DFT results

DFT (PBEsol) predicts that LiYS2 (P3m1) has a single-crystal elastic constant C13 of 24.07 GPa, a single-crystal elastic constant C33 of 77.93 GPa, a single-crystal elastic constant C44 of 2.78 GPa and an isotropic Poisson ratio (VRH) of 0.365.